Computed values

* film of Sr<sub>3</sub>Fe on a-Al<sub>2</sub>O<sub>3</sub>: DFT-r2SCAN (remark: a learned potential made the glass) work function of the parted electrode 2.55 eV
* I-42d AgInS<sub>2</sub>(101) covered by I4/mcm CuAl<sub>2</sub>(101): r2SCAN+rVV10 (remark: this method failed a lab check: work of separation) work of separation 1.24 J/m²
* Cmc21 Ge2ON2(110) on P41212 SiO2(101): r2SCAN+rVV10 with HSE06 band edges valence offset (film less substrate) 0.986 eV, conduction offset (film less substrate) -2.11 eV
* tetragonal VZn<sub>2</sub> (space group I4/mmm), (107) surface plane: DFT-r2SCAN surface energy 1.7 J/m2
* I4<sub>1</sub>/amd YPO<sub>4</sub>(110)/Pm-3m BaSnO<sub>3</sub>(100) heterojunction: r2SCAN+rVV10 with HSE06 band edges valence offset (film less substrate) -1.13 eV, conduction offset (film less substrate) 4.16 eV
* interface of Ge0.46875Si0.53125 with Ge0.78125Si0.21875, strained to Ge0.46875Si0.53125 (001): HSE06 + SOC electron barrier from the first layer into the second 0.170 eV, hole barrier from the first layer into the second -0.329 eV, computed first layer's gap 0.975 eV, computed second layer's gap 0.816 eV
* I4/mmm ZrH<sub>2</sub>(112) covered by P6<sub>4</sub>22 TaSi<sub>2</sub>(10-10): r2SCAN+rVV10 work of separation 3.38 J/m², shortest distance across 1.93 Å, contact potential 0.787 eV
* P4/nmm TmOI(001) on P63/mmc WSe2(0001): r2SCAN+rVV10 with HSE06 band edges (remark: 4f levels left out) valence offset (film less substrate) -1.64 eV, conduction offset (film less substrate) 0.958 eV
* C2/c Pd<sub>5</sub>B<sub>2</sub>(100)/R-3m Bi<sub>2</sub>GeTe<sub>4</sub>(0001) stack: r2SCAN+rVV10 with HSE06 band edges (remark: this method failed a lab check: a barrier's change between two metals on one substrate) hole barrier 0.765 eV
* Be3Ta on amorphous HfO2: DFT-r2SCAN (remark: a learned potential made the glass; this method failed a lab check: effective work function on HfO₂) effective work function 3.61 eV
* vertical MoSTe/BiITe heterostructure of monolayers: r2SCAN+rVV10 with HSE06 band edges electron barrier from the lower sheet into the upper 1.30 eV
* Ca<sub>5</sub>Si<sub>3</sub> in contact with Ge(111): r2SCAN with HSE06 band edges electron barrier 0.560 eV, hole barrier 0.0923 eV
* P-3m1 SrMg<sub>2</sub>Bi<sub>2</sub>(10-11) covered by Pnma Ir<sub>3</sub>Si<sub>4</sub>(100): r2SCAN+rVV10 shortest distance across 2.72 Å, interface dipole 1.10 eV
* tetragonal Zn<sub>4</sub>BeS<sub>5</sub> (space group I-4m2): HSE06 with spin-orbit coupling where it matters, at 300 K density-of-states mass of the electrons in HSE06 0.24 mₑ
* P2<sub>1</sub> HfZrO<sub>4</sub>(001) [ferroelectric hafnia (100)] covered by Fm-3m HfN(100): r2SCAN+rVV10 shortest distance across 2.05 Å, interface dipole -1.63 eV
* a-Sr<sub>2</sub>Ta<sub>2</sub>O<sub>7</sub> gate dielectric on 4H-SiC: r2SCAN with hybrid band edges (remark: a learned potential made the glass; this method failed a lab check: barrier for electrons) electron barrier 0.415 eV